DFT results

NbTi5Si6 (Immm, no. 71), arsenic incorporated on the silicon sublattice (site 1 of 3), site fraction 1/12 | r²SCAN+SOC (remark: doubtful: it includes the strain energy of another functional's geometry) | substitutional energy 0.0 eV
Ga2Al6N7P (P3m1, no. 156), mercury incorporated on the aluminum sublattice (site 6 of 6), site fraction 1/18 | DFT (PBEsol) | substitutional energy 3.9 eV